Simulation summary

Calculations on the Mg_{C}–Si_{C} complex in diamond (C) (charge -1, spin 1/2, about Cs symmetry, nucleus: C with 3 C at 1.45 to 1.53 Å and 1 Mg at 1.83 Å, 2.3 Å from the atom with the most spin) with DD-PBE0 on HSE06 geometries yield a ¹³C isotropic hyperfine parameter a_iso of 117 MHz, a ¹³C anisotropic hyperfine parameter b (A∥ = a + 2b) of 35.3 MHz and a Voronoi atomic spin population ρ of 0.282 electrons.
With HSE06, we obtain for Ag on Si's site in 4H-SiC (space group P63mc) (4H polytype, charge -1, spin 1, on the hexagonal site of Si, about C3v symmetry, nucleus: C with 3 Si at 1.83 to 1.84 Å and 1 Ag at 2.14 Å, with the most spin, mean of 3 alike) a ¹³C isotropic hyperfine parameter a_iso of 23.1 MHz, a ¹³C anisotropic hyperfine parameter b (A∥ = a + 2b) of 17.3 MHz, a Voronoi atomic spin population ρ of 0.379 electrons, a site-projected net spin of s character (PAW sphere) of 0.013 electrons and a l = 1 component of the spin population in the atom's PAW sphere of 0.205 electrons.